BiSbSeTe2, neutral Sb vacancy (next to 2 Se and 4 Te) in a sheet, 20-atom cell
functional: GGA-PBE
remark: doubtful
E_vac − E_F: 5.10 eV

In1 S2 Sb3 Se1 Te3, free-standing 2D crystal
functional: CHGNet 0.3.0 (machine-learned potential)
mixing energy relative to isostructural InSb₃Se₃Te₃ and InSb₃S₃Te₃ sheets: 0.764 meV/atom

titanium(II) selenide (space group P6₃/mmc, No. 194)
functional: GGA-PBEsol
near-Fermi-level density of states (DOS, window half-width ≈ 0.2 eV): 0.568 states/eV per atom

La4 Sn3 (space group I4̄3d, No. 220)
functional: GGA-PBEsol
near-Fermi-level density of states (DOS, window half-width ≈ 0.4 eV): 0.699 states/eV per atom

aurous iodide (space group P4₂/ncm, No. 138), free-standing 2D crystal, thickness of 2 layers
functional: HSEsol
calculated minimum direct energy gap: 2.642 eV

Nb1 S4 Sb1 (space group P3m1, No. 156), Mo_Nb, on 1 of 4 sublattice sites
functional: DFT-LDA
remark: doubtful: it includes the strain energy of another functional's geometry
substitution energy: 1.19 eV

ordered W₀.₅Mo₀.₅S₁.₅Se₀.₅ (space group P3m1, No. 156), Fe_Mo, on 1 of 4 sublattice sites
functional: r2SCAN+rVV10
substitution energy: 3.23 eV

ordered Sn₀.₂₅Si₀.₇₅ (space group P3m1, No. 156)
functional: GGA-PBE
lattice constant a: 4.054 angstrom
length of lattice vector c: 6.732 angstrom
ρ: 3.518 g cm⁻³
average nearest-neighbour interatomic distance: 2.438 angstrom
Sn–neighbour distance averaged over the 4 closest atoms: 2.566 angstrom

dipalladium silicide (space group I4/mmm, No. 139), Au_Pd, +1.5% biaxial strain in the (001) plane, 1/16 doping
functional: GGA-PBEsol
substitution energy: 1.07 eV

Hf1 Mo1 Si1 (space group Pnma, No. 62), (100) face, 13.8 Å slab
functional: GGA-PBEsol
near-Fermi-level density of states (DOS, window half-width ≈ 0.2 eV): 0.549 states/eV per atom

carbon (space group R3̄, No. 148), (101̄1) face, slab thickness 3.9 Å, H-passivated
functional: GGA-PBEsol
E_vac − E_VBM: 4.62 eV

bismuth disulfide (space group C2/m, No. 12), (001) face, 4.4 Å slab
functional: GGA-PBEsol
average nearest-neighbour interatomic distance: 2.390 angstrom
slab thickness d between the centres of the outermost atoms: 3.060 angstrom
shortest nearest-neighbor distance: 2.098 angstrom

Cu2 Fe1 Ge1 S4 (space group I4̄2m, No. 121), V_Ge[0], 32 atoms/cell
functional: GGA-PBE
remark: not the ground state
avg. 1NN radial relaxation around the defect (+ outward, − inward): 0.044 angstrom
maximum host-atom displacement: 0.110 angstrom

trigonal iridium ditelluride, Sb_Te, on 1 of 18 sublattice sites
functional: PBE+D3(BJ)
substitution energy: 0.37 eV

ordered InSe₀.₇₅S₀.₂₅ (space group P3m1, No. 156), Pb_In (site 4 of 4), doped with 6.25% lead and biaxially strained by +1% in the (0001) plane
functional: PBE+D3(BJ)
remark: doubtful: the moment doesn't fit the electron count, so bands are partly filled on this k-mesh
M_tot per cell: 0.557 μ_B
max. atomic spin moment m_s: 0.080 μ_B

ordered CdSe₀.₅Te₀.₅ (space group P3m1, No. 156), (112̄0) face, 8.8 Å slab
functional: GGA-PBEsol
calculated minimum direct energy gap: 1.567 eV